First-principles data

compound	case	functional	remark	result
bare Cu(111)	bis(1-dimethylamino-2-propoxo)copper adsorbed, 1.48 nm² cell	r2SCAN+rVV10	a lower, reacted state exists	change in the cell's dipole moment on adsorption (positive if its positive end points outward) 1.17 e Å; change in work function on adsorption -1.43 eV; zero-point correction to the adsorption energy -0.06 eV; harmonic entropy of adsorption (250 °C, 1 bar) -202 J/(mol K)
bare Co(0001)	reaction Ru(tmm)(CO)3 → C7H5O3Ru* + H* (by C-H scission; Ru(tmm)(CO)3 = tricarbonyl(trimethylenemethane)ruthenium) at a full inhibitor layer of trimethoxy(propyl)silane (bound by Si(nPr)(OMe)3 → SiC6H15O3* + ½ H2; 1.4 per nm²), 1.47 nm² cell, gas at 10 Pa	transition-state theory on r2SCAN+rVV10	not checked against measurements; from a constrained structure, not a true saddle; the inhibitors move aside, over an unknown barrier; the rate leaves out the wait in a deeper state, so may be far too fast; the top may be a constrained point on the way into the layer; with estimated vibrations	log10 of the net rate per site in s⁻¹, ignoring competing reactions (150 °C) 0.5; log10 of the net rate per site in s⁻¹, ignoring competing reactions (250 °C) 0.2; log10 of the net rate per site in s⁻¹, ignoring competing reactions (350 °C) 0.1
bare W(110)	reaction Al(iBu)3 → Al(iBu)2* + iBu* (Al(iBu)3 = triisobutylaluminium) at a full inhibitor layer of (dimethylamino)trimethylsilane (bound by SiMe3(NMe2) → SiC5H14N* + ½ H2; 2.0 per nm²), 1.48 nm² cell	optB88-vdW//r2SCAN+rVV10	not checked against measurements; the inhibitors move aside, over an unknown barrier	reaction energy (from the separated reactants to the adsorbed products) 0.80 eV
Si(100)-(2×1) surface with one NH₂ and one H per dimer and all NH₂ groups aligned on one side of the row	HfCl4 adsorbed on a full inhibitor layer of butanethiol (bound by BuSH + NH2* → C4H9S* + NH3; 3.4 per nm²), supercell area of 1.18 nm²	rev-vdW-DF2//r2SCAN+rVV10	not checked against measurements	molecular adsorption energy (negative if bound) -0.75 eV
non-crystalline RuO₂ skin on Ru(0001) carrying 3.8 OH groups per nm² (native oxide of ruthenium, modelled)	reaction C4H9S* → C4H8 + S* + H* at a full inhibitor layer of butanethiol (bound by BuSH + OH* → C4H9S* + H2O; 3.8 per nm²), supercell area of 1.57 nm²	optB88-vdW//r2SCAN+rVV10	r2SCAN+rVV10 missed its lab check on layers' densities and losses; its electronic state is in doubt; one patch of a glass that a learned potential made	activation barrier 1.65 eV; reaction energy (to the adsorbed products) 0.87 eV; reaction energy (to the separated products) 1.73 eV; desorption energy of the gaseous product 0.86 eV
a-Si₃N₄ with 4.3 F/nm² and 4.3 NH/nm²	bis(cyclopentadienyl)ruthenium adsorbed, supercell area of 1.16 nm²	transition-state theory on rev-vdW-DF2//r2SCAN+rVV10	not checked against measurements; one patch of a glass that a learned potential made; the slab has a lower form	Arrhenius activation energy of molecular desorption (250 °C) 0.47 eV; log10 of the rate constant of molecular desorption in s⁻¹ (150 °C) 10.8; log10 of the rate constant of molecular desorption in s⁻¹ (250 °C) 11.9; log10 of the rate constant of molecular desorption in s⁻¹ (350 °C) 12.6; log10 of the rate constant of molecular desorption in s⁻¹ (450 °C) 13.1
bare Ru(0001)	tricarbonyl(trimethylenemethane)ruthenium adsorbed on a full inhibitor layer of p-toluidine (bound by toluidine → C7H8N* + ½ H2; 1.9 per nm²), less one molecule per cell,, 1.57 nm² cell, gas at 10 Pa	transition-state theory on r2SCAN+rVV10	not checked against measurements; with estimated vibrations	log10 of the equilibrium fractional coverage by the intact molecule, ignoring reactions (250 °C) 0.0
bare Pt(111) slab	reaction [C4H9O3P]H* + MoCl5 → [C4H9O3P]MoCl4* + HCl at a full inhibitor layer of butylphosphonic acid (bound by BuPO3H2 → PC4H10O3* + ½ H2; 4.8 per nm²), supercell area of 1.67 nm²	rev-vdW-DF2//r2SCAN+rVV10	not checked against measurements; from a constrained structure, not a true saddle; the products lie above the transition state	transition-state energy (relative to the separated reactants) -0.11 eV
amorphous HfO2 with 6.7 OH per nm²	reaction Hf(NMe2)4 → HfC8H24N4(H)* (in which the surface's O-H bond parts, with what it took from the surface in brackets; Hf(NMe2)4 = tetrakis(dimethylamido)hafnium) at a full inhibitor layer of 1-octanethiol (bound by OctSH + OH* → C8H17S* + H2O; 4.2 per nm²), 1.19 nm² cell	r2SCAN+rVV10	not checked against measurements; from a constrained structure, not a true saddle; one patch of a glass that a learned potential made	transition-state energy (relative to the separated reactants) 3.09 eV; activation barrier (from the adsorbed state) 3.76 eV
methylated amorphous SiO2 (a model of SiOCH), with 2.8 Si-CH3 and 1.4 OH per nm², carrying the product of O-H* + CoCp2 → O-Co(C5H5)* + CpH	H2 adsorbed, supercell area of 1.45 nm²	r2SCAN+rVV10	one patch of a glass that a learned potential made; the precursor's own reaction is doubtful; the slab may have a lower form	shortest distance from the molecule's H to the surface's Co 1.57 Å; elongation of the molecule's most stretched H-H bond on adsorption 17 %; net Bader charge of the adsorbed molecule -0.03 e
bare TiN(100) surface	reaction C12H28NSi* → CH3* + C11H25NSi* at a full inhibitor layer of (dimethylamino)dimethyl(octyl)silane (bound by SiMe2(nOct)(NMe2) → SiC12H28N* + ½ H2; 1.1 per nm²), supercell area of 1.78 nm²	transition-state theory on optB88-vdW//r2SCAN+rVV10	r2SCAN+rVV10 missed its lab check on layers' densities and losses; a higher saddle may lie on the way; the products may lie far above their lowest places; the saddle may be that of another motion; with estimated vibrations	log10 of the reverse rate constant in s⁻¹ (250 °C) 12.5
amorphous MoO3 with 4.1 OH per nm² (a model of molybdenum's native oxide), carrying the product of Ru(PhEt)(Et-chd) → Ru(PhEt)* + Et-chd	reaction Ru(PhEt)* + H2 → RuH(PhEt)* + H* (with that H on an atom that held the fragment), lateral cell area 1.46 nm², under 10 Pa of gas	transition-state theory on r2SCAN+rVV10	not checked against measurements; a lower path may exist; a structure isn't fully relaxed; from a constrained structure, not a true saddle; includes a rearrangement of the surface; its electronic state is in doubt; one patch of a glass that a learned potential made; the precursor's own reaction is doubtful; the product can fall back, so it assumes a further step that takes 1 s; with estimated vibrations	log10 of the net rate per site in s⁻¹, ignoring competing reactions (150 °C) -9.7; log10 of the net rate per site in s⁻¹, ignoring competing reactions (250 °C) -9.8; log10 of the net rate per site in s⁻¹, ignoring competing reactions (350 °C) -9.8; log10 of the net rate per site in s⁻¹, ignoring competing reactions (450 °C) -9.9
fluorine-functionalized amorphous Al₂O₃ at a coverage of 7.2 F/nm²	reaction F* + HfCl4 → Cl* + HfFCl3, lateral cell area 1.11 nm², under 10 Pa of gas	transition-state theory on ωB97M-V//r2SCAN+rVV10	not checked against measurements; one patch of a glass that a learned potential made; other bonds change too; the slab has a lower form	log10 of the rate constant of desorption of the gaseous product in s⁻¹ (250 °C) 2.6
bare Mo(110) slab	reaction MoO2Cl2 → MoO2Cl* + Cl* at a full inhibitor layer of hexanethiol (bound by HexSH → C6H13S* + ½ H2; 5.9 per nm²), less one molecule per cell,, lateral cell area 1.54 nm², under 10 Pa of gas	transition-state theory on rev-vdW-DF2//r2SCAN+rVV10	not checked against measurements; from a constrained structure, not a true saddle; the adsorbed precursor is ionized, so this holds only at about one per cell; the inhibitors move aside, over an unknown barrier; the rate leaves out the wait in a deeper state, so may be far too fast; the reference layer relaxed to a lower form; the top may be a constrained point on the way into the layer; with estimated vibrations	log10 of the net rate per site in s⁻¹, ignoring competing reactions (250 °C) -1.9; log10 of the net rate per site in s⁻¹, ignoring competing reactions (400 °C) -1.6; log10 of the net rate per site in s⁻¹, ignoring competing reactions (550 °C) -1.4
w-CoO(0001) with a bridging OH density of 5.7 × 10¹⁴ cm⁻² (Co native oxide model)	reaction O-H* + Mo(PhEt)2 → O-Mo(PhEt)(PhEt·H)* (Mo(PhEt)2 = bis(ethylbenzene)molybdenum), supercell area of 1.40 nm²	HSE06-D3(BJ)//r2SCAN+rVV10	r2SCAN+rVV10 missed its lab check on barriers; a lower path may exist	activation barrier (from the adsorbed state) 1.91 eV; transition-state energy (relative to the separated reactants) 0.82 eV